| formula | symmetry | case | functional | remark | result | experimental value |
|---|---|---|---|---|---|---|
| lithium vanadium oxide LiVO2 | R-3m | -2% axial strain in the [0001] direction | PBEsol | - | unit-cell edge length a 2.775 Å; unit-cell edge length c 14.59 Å; calculated density 4.600 g/cc; ⟨d_NN⟩ 2.001 Å; shortest V nearest-neighbour distance 1.990 Å; maximum first-shell V–neighbour separation r_max 1.990 Å | unstrained LiVO2 (R-3m): density = 4.4 g/cm³; unstrained LiVO2 (layered, R-3m): a = 2.841, c = 14.75 Å |
| MnCoPdNi | Pmm2 | +4.5% biaxial strain in the (001) plane | PBEsol | - | unit-cell edge length a 2.754 Å; b 3.717 Å; unit-cell edge length c 5.066 Å; calculated density 8.932 g/cc; ⟨d_NN⟩ 2.439 Å; shortest Mn nearest-neighbour distance 2.402 Å | - |
| GeSb2Se2Te2 | R-3m | - | PBEsol | - | unit-cell edge length a 4.118 Å; unit-cell edge length c 37.26 Å; calculated density 6.641 g/cc; ⟨d_NN⟩ 2.873 Å; shortest Te nearest-neighbour distance 2.891 Å; maximum first-shell Te–neighbour separation r_max 3.103 Å | - |
| Co-Ni-Cu compound CoNi4Cu5 | P-6m2 | - | PBEsol | doubtful | unit-cell edge length a 2.461 Å; unit-cell edge length c 20.52 Å; calculated density 9.434 g/cc; ⟨d_NN⟩ 2.461 Å | - |